Q: What does HSE06 hybrid DFT give for interstitial Mo in monoclinic HfO2 (P21/c) (charge +3, spin 1/2, about C1 symmetry, nucleus: O with 1 Mo at 2.09 Å, 3 Hf at 2.10 to 2.28 Å and 1 O at 2.40 Å, 2.09 Å from the atom with the most spin)?
A: The oxygen-17 hyperfine interaction tensor eigenvalue closest to zero is 1.31 MHz, the ¹⁷O principal hyperfine coupling constant (middle by magnitude) is -1.36 MHz, the ¹⁷O principal hyperfine coupling constant (largest in magnitude) is -14.6 MHz and the core correction A1c to the ¹⁷O Fermi-contact hyperfine coupling is 2.36 MHz.

Q: What does HSE06 hybrid DFT give for C on O's site in monoclinic ZrO2 (P21/c) (charge +2, spin 1, on the O site with 3 Zr at a mean 2.09 Å, about C1 symmetry, nucleus: O with 3 Zr at 2.04 to 2.14 Å, 2.71 Å from the atom with the most spin) (remark: this charge is never the stable one; the ground state is unsure)?
A: The oxygen-17 hyperfine interaction tensor eigenvalue closest to zero is -4.82 MHz, the ¹⁷O principal hyperfine coupling constant (middle by magnitude) is -5.07 MHz, the ¹⁷O principal hyperfine coupling constant (largest in magnitude) is -16.8 MHz and the core correction A1c to the ¹⁷O Fermi-contact hyperfine coupling is 3.09 MHz.

Task: estimate the HSE06 hybrid DFT result for Ir replacing Si in quartz (SiO2) (P3_221, trigonal) (charge -3, spin 1, about C1 symmetry, nucleus: O with 2 Si at 1.61 Å, 3.37 Å from the atom with the most spin) (remark: the ground state is unsure).
Answer: oxygen-17 hyperfine interaction tensor eigenvalue closest to zero -3.81 MHz, ¹⁷O principal hyperfine coupling constant (middle by magnitude) -3.83 MHz, ¹⁷O principal hyperfine coupling constant (largest in magnitude) -6.16 MHz and core correction A1c to the ¹⁷O Fermi-contact hyperfine coupling 0.35 MHz

Q: What does HSE06 hybrid DFT give for an interstitial C atom in alpha-Al2O3 (charge +1, spin 1/2, about C1 symmetry, nucleus: O with 1 C at 1.45 Å and 3 Al at 1.94 to 2.08 Å, 1.45 Å from the atom with the most spin) (remark: this charge is never the stable one)?
A: The oxygen-17 hyperfine interaction tensor eigenvalue closest to zero is -0.94 MHz, the ¹⁷O principal hyperfine coupling constant (middle by magnitude) is 1.12 MHz, the ¹⁷O principal hyperfine coupling constant (largest in magnitude) is -26.8 MHz and the core correction A1c to the ¹⁷O Fermi-contact hyperfine coupling is 4.79 MHz.

Q: What does HSE06 hybrid DFT give for As replacing Zn in zincite (ZnO) (charge +2, spin 1/2, about C3v symmetry, nucleus: O with 4 Zn at 1.96 to 2.03 Å, 3.1 Å from the atom with the most spin) (remark: this charge is never the stable one)?
A: The oxygen-17 hyperfine interaction tensor eigenvalue closest to zero is -10.0 MHz, the ¹⁷O principal hyperfine coupling constant (middle by magnitude) is -10.0 MHz, the ¹⁷O principal hyperfine coupling constant (largest in magnitude) is -16.6 MHz and the core correction A1c to the ¹⁷O Fermi-contact hyperfine coupling is 1.36 MHz.

Q: What does HSE06 hybrid DFT give for an indium–oxygen divacancy in ZnGaInO4 (P2/m, monoclinic) (Ga and Zn ordered in rows, charge 0, spin 1/2, on the In site with 6 O at a mean 2.19 Å and the O site with 3 In and 1 Zn at a mean 2.12 Å, about Cs symmetry, nucleus: O with 1 Zn at 2.02 Å and 2 In at 2.22 Å, with the most spin)?
A: The oxygen-17 hyperfine interaction tensor eigenvalue closest to zero is 81.7 MHz, the ¹⁷O principal hyperfine coupling constant (middle by magnitude) is 82.9 MHz, the ¹⁷O principal hyperfine coupling constant (largest in magnitude) is -316 MHz and the core correction A1c to the ¹⁷O Fermi-contact hyperfine coupling is 114 MHz.

Q: What does HSE06 hybrid DFT give for an interstitial N atom in monoclinic Ga2O3 (charge 0, spin 1/2, about C1 symmetry, nucleus: O with 3 Ga at 1.83 to 1.95 Å, 2.74 Å from the atom with the most spin)?
A: The oxygen-17 hyperfine interaction tensor eigenvalue closest to zero is -6.12 MHz, the ¹⁷O principal hyperfine coupling constant (middle by magnitude) is -6.24 MHz, the ¹⁷O principal hyperfine coupling constant (largest in magnitude) is -12.7 MHz and the core correction A1c to the ¹⁷O Fermi-contact hyperfine coupling is 1.35 MHz.